DFT results

bond cleavage in CCCHCC* yielding CHCC* and C2* on the Sc/Si-terminated (010) facet of ScSi (axes chosen so that c < a < b) by rev-vdW-DF2 -> r‡(C–C), breaking bond 1.84 Å, absolute value of the transition-state imaginary frequency, frozen slab 318 cm⁻¹, net Bader charge on the adsorbate in the activated complex -3.67 e, ΔE_ZPE‡ for the forward reaction -0.09 eV
the reaction CCC* → C2* + C* on Si-terminated TaSi2(10-12) by rev-vdW-DF2 -> r‡(C–C), breaking bond 2.12 Å, absolute value of the transition-state imaginary frequency, frozen slab 255 cm⁻¹, net Bader charge on the adsorbate in the activated complex -3.64 e, ΔE_ZPE‡ for the forward reaction -0.05 eV
surface reaction CH₂CH_ads → CH₂_ads + CH_ads on tetragonal MoSi₂(112), Si termination by rev-vdW-DF2 (remark: the surface itself rearranges) -> r‡(C–C), breaking bond 1.87 Å, absolute value of the transition-state imaginary frequency, frozen slab 358 cm⁻¹, net Bader charge on the adsorbate in the activated complex -1.93 e, ΔE_ZPE‡ for the forward reaction -0.06 eV
step with initial state cyclo[CCCHCH(O)CHCH]* and final state CCHCH(O)CHCHC* on Ru (101̄5) by rev-vdW-DF2 -> r‡(C–C), breaking bond 1.95 Å, absolute value of the transition-state imaginary frequency, frozen slab 363 cm⁻¹, net Bader charge on the adsorbate in the activated complex -1.53 e, ΔE_ZPE‡ for the forward reaction -0.09 eV
the reaction C2H5* → CH3* + CH2* on Ni/Si-terminated NiSi(111) by rev-vdW-DF2 -> r‡(C–C), breaking bond 2.14 Å, absolute value of the transition-state imaginary frequency, frozen slab 323 cm⁻¹, net Bader charge on the adsorbate in the activated complex -0.78 e, ΔE_ZPE‡ for the forward reaction -0.07 eV
elementary step cyclo-C5* → CCCCC* on the Rh(111) surface, ring-C5: a ring of bare carbon atoms by rev-vdW-DF2 -> r‡(C–C), breaking bond 2.04 Å, absolute value of the transition-state imaginary frequency, frozen slab 342 cm⁻¹, net Bader charge on the adsorbate in the activated complex -1.02 e, ΔE_ZPE‡ for the forward reaction -0.04 eV
CHCHCHCHC* fragmentation step giving CHCHCH* + CHC* on a NiAl(110) slab with an Al/Ni mixed termination by rev-vdW-DF2 -> r‡(C–C), breaking bond 2.16 Å, absolute value of the transition-state imaginary frequency, frozen slab 310 cm⁻¹, net Bader charge on the adsorbate in the activated complex -2.62 e, ΔE_ZPE‡ for the forward reaction -0.08 eV
reaction chain-C6* → CCCCC* + C* on Si-terminated C54-TiSi2(111), chain-C6: a chain of bare carbon atoms by rev-vdW-DF2 (remark: the surface itself rearranges) -> r‡(C–C), breaking bond 2.25 Å, absolute value of the transition-state imaginary frequency, frozen slab 330 cm⁻¹, net Bader charge on the adsorbate in the activated complex -6.38 e, ΔE_ZPE‡ for the forward reaction -0.09 eV
breakdown of CHCHCHCHC already adsorbed on molybdenum (321) into CHCHC* and C₂H₂* by rev-vdW-DF2 -> r‡(C–C), breaking bond 1.94 Å, absolute value of the transition-state imaginary frequency, frozen slab 353 cm⁻¹, net Bader charge on the adsorbate in the activated complex -2.34 e, ΔE_ZPE‡ for the forward reaction -0.07 eV
the reaction CCHCHCHC* → CHCHCHC* + C* on Al-terminated θ-CuAl2(001) by rev-vdW-DF2 -> r‡(C–C), breaking bond 2.26 Å, absolute value of the transition-state imaginary frequency, frozen slab 199 cm⁻¹, net Bader charge on the adsorbate in the activated complex -4.62 e, ΔE_ZPE‡ for the forward reaction -0.06 eV
formation of CH₃* and C* from CH₃C* on the Ni-terminated (100) facet of δ-phase Ni₂Si (axis convention b < a < c) by rev-vdW-DF2 -> r‡(C–C), breaking bond 2.21 Å, absolute value of the transition-state imaginary frequency, frozen slab 230 cm⁻¹, net Bader charge on the adsorbate in the activated complex -1.01 e, ΔE_ZPE‡ for the forward reaction -0.06 eV
the reaction CH2C(C)CH2* → CH2CC* + CH2* on Mo/N-terminated β-Mo2N(001) by rev-vdW-DF2 (remark: the program warned about an electronic state) -> r‡(C–C), breaking bond 2.20 Å, absolute value of the transition-state imaginary frequency, frozen slab 333 cm⁻¹, net Bader charge on the adsorbate in the activated complex -1.55 e, ΔE_ZPE‡ for the forward reaction -0.11 eV
reaction hfac* → CHC(CF3)O* + CF3CO* on Ir(111), hfac: hexafluoroacetylacetonate by rev-vdW-DF2 -> r‡(C–C), breaking bond 2.14 Å, absolute value of the transition-state imaginary frequency, frozen slab 321 cm⁻¹, net Bader charge on the adsorbate in the activated complex -0.89 e, ΔE_ZPE‡ for the forward reaction -0.03 eV
the reaction C2H6* → 2 CH3* on Al/Sc-terminated Al3Sc(111) by rev-vdW-DF2 -> r‡(C–C), breaking bond 2.34 Å, absolute value of the transition-state imaginary frequency, frozen slab 652 cm⁻¹, net Bader charge on the adsorbate in the activated complex -0.45 e, ΔE_ZPE‡ for the forward reaction -0.17 eV
bond scission in CH₂CH* to give CH₂* and CH* on the N-terminated ε-TaN(101̄1) slab by rev-vdW-DF2 -> r‡(C–C), breaking bond 2.55 Å, absolute value of the transition-state imaginary frequency, frozen slab 162 cm⁻¹, net Bader charge on the adsorbate in the activated complex -1.48 e, ΔE_ZPE‡ for the forward reaction -0.07 eV
surface reaction CH₃C(CH₂)N_ads → CH₃CN_ads + CH₂_ads on CoSi₂(111), Si termination by rev-vdW-DF2 -> r‡(C–C), breaking bond 2.05 Å, absolute value of the transition-state imaginary frequency, frozen slab 323 cm⁻¹, net Bader charge on the adsorbate in the activated complex -1.75 e, ΔE_ZPE‡ for the forward reaction -0.10 eV
dissociation step *CCO → *CO + *C on the (0001) facet of Co by rev-vdW-DF2 -> r‡(C–C), breaking bond 1.79 Å, absolute value of the transition-state imaginary frequency, frozen slab 420 cm⁻¹, net Bader charge on the adsorbate in the activated complex -0.72 e, ΔE_ZPE‡ for the forward reaction -0.06 eV
breakdown of CHCCHCHC already adsorbed on nickel (111) into CCHCHC* and CH* by rev-vdW-DF2 -> r‡(C–C), breaking bond 1.93 Å, absolute value of the transition-state imaginary frequency, frozen slab 466 cm⁻¹, net Bader charge on the adsorbate in the activated complex -1.16 e, ΔE_ZPE‡ for the forward reaction -0.06 eV
the reaction CHCC* → CH* + C2* on Al/Co-terminated CoAl(110) by rev-vdW-DF2 (remark: the barrier may be too low, as DFT didn't follow the whole path) -> r‡(C–C), breaking bond 1.98 Å, absolute value of the transition-state imaginary frequency, frozen slab 294 cm⁻¹, net Bader charge on the adsorbate in the activated complex -2.23 e, ΔE_ZPE‡ for the forward reaction -0.05 eV
CCCC_ad → CCC_ad + C_ad step on the Ru/Si-terminated RuSi(110) slab (CsCl-type lattice) by rev-vdW-DF2 (remark: the surface itself rearranges) -> r‡(C–C), breaking bond 2.18 Å, absolute value of the transition-state imaginary frequency, frozen slab 348 cm⁻¹, net Bader charge on the adsorbate in the activated complex -2.95 e, ΔE_ZPE‡ for the forward reaction -0.07 eV
reaction chain-C6* → CCCCC* + C* on Co/Si-terminated CoSi(100), chain-C6: a chain of bare carbon atoms by rev-vdW-DF2 (remark: the barrier may be far too high, as the path may not begin at the reactant's lowest pose) -> r‡(C–C), breaking bond 2.30 Å, absolute value of the transition-state imaginary frequency, frozen slab 282 cm⁻¹, net Bader charge on the adsorbate in the activated complex -3.82 e, ΔE_ZPE‡ for the forward reaction -0.07 eV
breakdown of CH₂C(O)O already adsorbed on copper (111) into CH₂* and CO₂* by rev-vdW-DF2 -> r‡(C–C), breaking bond 2.19 Å, absolute value of the transition-state imaginary frequency, frozen slab 304 cm⁻¹, net Bader charge on the adsorbate in the activated complex -0.78 e, ΔE_ZPE‡ for the forward reaction -0.12 eV
carbon-depositing step CCC* → C2* + C* on mixed aluminum/rhodium-terminated RhAl(110) by rev-vdW-DF2 -> r‡(C–C), breaking bond 2.01 Å, absolute value of the transition-state imaginary frequency, frozen slab 420 cm⁻¹, net Bader charge on the adsorbate in the activated complex -1.81 e, ΔE_ZPE‡ for the forward reaction -0.07 eV
cleavage of CHCHCCHCH* into CHCHC* and C₂H₂* on PtSi(011) terminated by Si (axis convention b < a < c) by rev-vdW-DF2 -> r‡(C–C), breaking bond 2.16 Å, absolute value of the transition-state imaginary frequency, frozen slab 422 cm⁻¹, net Bader charge on the adsorbate in the activated complex -2.40 e, ΔE_ZPE‡ for the forward reaction -0.11 eV